{"formula": "Sc2CrCo3", "sg": "R-3m, rhombohedral", "xc": "SevenNet-l3i5 (machine-learned potential)", "polycrystalline shear modulus in the Voigt-Reuss-Hill approximation [GPa]": 36.10, "Young's modulus E in the Hill approximation [GPa]": 99.54, "elastic stiffness constant C11 [GPa]": 193.6, "elastic stiffness constant C12 [GPa]": 106.1, "elastic stiffness constant C13 [GPa]": 99.97, "elastic stiffness constant C33 [GPa]": 233.2}
{"formula": "Ba2SrIrS6", "sg": "Fm-3m, cubic", "xc": "SevenNet-l3i5 (machine-learned potential)", "volume per atom [Å3/atom]": 27}
{"formula": "Hf2SnS4Se2", "sg": "P3m1, trigonal", "xc": "HSE06+D3(BJ)", "calculated band gap [eV]": 1.3}
{"formula": "RuIrNi2Al4", "sg": "Pmm2, orthorhombic", "xc": "PBEsol", "formation energy from the elements [eV per atom]": -0.8}
{"formula": "C12H9NOS2", "sg": "P21/c", "xc": "HISS", "calculated band gap [eV]": 3.9}
{"formula": "Nb3FeCu", "sg": "Fmmm, orthorhombic", "xc": "PBEsol", "volume per atom [Å3/atom]": 16}
{"formula": "RbMgCrCl6", "sg": "P312, trigonal", "case": "AFM, alternating (10-10) planes", "xc": "r2SCAN", "volume per atom [Å3/atom]": 28}
{"formula": "Os4Rh5", "sg": "I4/mmm, tetragonal", "case": "same cell size and shape as Os4Pt5", "xc": "PBEsol", "bulk elastic modulus [GPa]": 248}
{"formula": "BaSrBi4O12", "sg": "C2/m, monoclinic", "case": "ε_biax = +1.6% in the (001) plane", "xc": "PET-OMat-S (machine-learned potential)", "volume per atom [Å3/atom]": 18}
{"formula": "AgInSn", "sg": "C2/m", "case": "-2% uniaxial strain along [001]", "xc": "r2SCAN", "largest Ag–ligand distance in the first coordination shell [Å]": 2.912}
{"formula": "K2LiTiCl6", "sg": "P-3m1", "xc": "PBEsol", "net magnetic moment μ [Bohr magnetons per atom]": 0.1}
{"formula": "Sr2CoZnO2Se2", "sg": "P3m1, trigonal", "xc": "r2SCAN", "formation energy from the elements [eV per atom]": -1.9}
{"formula": "TaRhCo4", "sg": "F-43m, cubic", "xc": "mBEEF", "volume per atom [Å3/atom]": 12}
{"formula": "Rb2SiF6", "sg": "Fm-3m, cubic", "case": "same cell size and shape as Cs2SiF6", "xc": "r2SCAN", "calculated minimum direct band gap [eV]": 7.537}
{"formula": "NbMo2CrN2", "sg": "P4mm, tetragonal", "case": "+3% biaxial (001) strain at constant perpendicular cell length", "xc": "r2SCAN", "remark": "doubtful", "DOS near E_F (about ±0.2 eV) [states/eV per atom]": 0.516, "DOS spin polarization near E_F [%]": 11.98, "maximum spin magnetic moment on a single atom [μ_B]": 3.019, "elastic strain energy [meV atom⁻¹]": 34.63, "⟨σ_∥⟩ (tension positive) [GPa]": 14.42}
{"formula": "Sc3CoIn2", "sg": "P4/mmm, tetragonal", "case": "under 5 GPa pressure", "xc": "r2SCAN", "net magnetic moment μ [Bohr magnetons per atom]": 0.1}